Simulation summary

SCAN gives an isolated sheet of Sn4S2SeTe (fixed Ge4S2SeTe cell) (remark: doubtful: it relaxed to a cell whose proportions differ from the given one's by over 8%) an electron affinity of 3.49 eV.

DFT-HSE06 gives an isolated sheet of Re2Se3S (in-plane εxx = εyy = +1.5%) (remark: doubtful) an electron affinity of 3.96 eV.

DFT-r2SCAN predicts that a sheet of HSnPO3 (+2.25% uniaxial strain in its plane, at right angles to a shortest lattice vector) has an electron affinity of 1.77 eV.

DFT-r2SCAN gives an isolated sheet of MgSn2O3 (uniaxial strain εxx = +1%, x ∥ shortest lattice vector) an electron affinity of 2.47 eV.

DFT-PBEsol predicts that an isolated sheet of Bi2SbAsSe3Te3 (in-plane εxx = εyy = +1%) (remark: doubtful) has an electron affinity of 4.93 eV.

HSE06@PBE predicts that an isolated sheet of CaCl2 (εyy = +3%, other strain components zero, y in-plane and ⊥ shortest lattice vector) has an electron affinity of 1.60 eV.

HSE06@PBE predicts that a sheet of Bi4Se3S3 (remark: doubtful) has an electron affinity of 3.49 eV.

revPBE predicts that an isolated sheet of GeBi2Te4 (εyy = +1%, other strain components zero, y in-plane and ⊥ shortest lattice vector) (remark: doubtful) has an electron affinity of 4.33 eV.

DFT-r2SCAN gives a sheet of GeSe (+1.5% biaxial strain in its plane) an electron affinity of 3.48 eV.

DFT-r2SCAN gives an isolated sheet of HfZrN2I2 (remark: doubtful) an electron affinity of 4.12 eV.

DFT (LDA) gives a sheet of PbO (+1% biaxial strain in its plane) an electron affinity of 2.45 eV.

DFT (LDA) gives an isolated sheet of GaSbSeTe2 (remark: doubtful) an electron affinity of 5.21 eV.

DFT-r2SCAN predicts that a sheet of Ti2Se3S (+3% biaxial strain in its plane) has an electron affinity of 5.72 eV.

DFT-PBEsol predicts that an isolated sheet of CdSeMoO6 (in-plane εxx = εyy = +3%) has an electron affinity of 5.23 eV.

HSE06@PBE gives an isolated sheet of BiSb3Se6 an electron affinity of 4.82 eV.

DFT-PBE predicts that an isolated sheet of ScInSe2Te (remark: doubtful) has an electron affinity of 4.71 eV.

DFT-HSE06 gives an isolated sheet of SnSb2Se2Te2 (remark: doubtful) an electron affinity of 4.33 eV.

DFT-PBE gives an isolated sheet of MnPS3 (remark: not the ground state) an electron affinity of 4.89 eV.

DFT-r2SCAN gives an isolated sheet of WS2 (in-plane εxx = εyy = +1.5%) an electron affinity of 4.30 eV.

optB88-vdW gives an isolated sheet of Mo2SeTe3 (uniaxially strained in-plane by +0.5%, normal to a shortest lattice vector) (remark: doubtful) an electron affinity of 3.83 eV.

DFT-HSE06 predicts that an isolated sheet of BiCl3 (εyy = +1.6%, other strain components zero, y in-plane and ⊥ shortest lattice vector) has an electron affinity of 4.29 eV.

HSE06@PBE gives an isolated sheet of GeSSe (fixed SnSSe cell) (remark: doubtful) an electron affinity of 6.03 eV.

DFT-r2SCAN predicts that an isolated sheet of Mo3S4Se2 (remark: doubtful) has an electron affinity of 4.48 eV.

DFT-HSE06 gives a sheet of TiF3 (remark: doubtful: this k-mesh is coarse for a metal) an electron affinity of 3.89 eV.